Simulation summary

Crystal, Space group, Case, Theory, Remark, Mean electron mass [electron masses]
Mg5Se3STe, Cm, -, PBEsol, doubtful, 0.28
CsKSiH6, F-43m, -, r2SCAN, -, 0.45
Y4Cu4O4Se3S, I4mm, -, PBEsol, -, 0.25
RbHgBr3, C2/m, -, r2SCAN, -, 0.44
Ga6Se5S, Cm, "2D sheet, 1 layer", HISS, doubtful, 0.44
Ag2HgSeI2, Cmc21, -, PBEsol, -, 0.20
CaMgCu4Si2Se6Te2, Cm, -, PBEsol, -, 0.14
CrPO5, P4/n, -, HSE06, -, 2.34
Ag2ZnGeS4, Pmn21, -, vdW-DF2, -, 0.15
RaGa2Br6, R3, -, rev-vdW-DF2, -, 1.20
In2Ga2TeSe2S, Pm, -, HSE06+D3(BJ), -, 0.20
Ge4TeS3Se4, P1, -, r2SCAN+D3(BJ), -, 0.53
GaAl2Te3, C2/m, -, rVV10, -, 0.18
Mg4SnSe5, Imm2, -, r2SCAN, -, 0.73
Ga2SiTe, I-42d, -, HSEsol, doubtful, 0.34
W2Mo3Se10, Cm, -, HSE06+D3(BJ), doubtful, 0.56
Cd3ZnS3Te, Cm, -, LDA, doubtful: the gap is so narrow that the bands may be inverted, 0.08
Hf4PtS10, C2/m, "2D sheet, 1 layer", r2SCAN+D3(BJ), -, 0.71
SrSbO3, C2/m, -, mTASK, -, 0.31
Mg3BN3, P63/m, -, PBEsol+D3(BJ), -, 0.32
Rb2LiRhH6, P-3m1, -, r2SCAN, -, 1.06
Cs4H2FBr, Pmmm, -, rMS-RPBEl, -, 0.70
Cs5CuSb2, R-3m, -, LDA, -, 0.18
chalcopyrite CdSiAs2, -, -, vdW-DF-cx, -, 0.05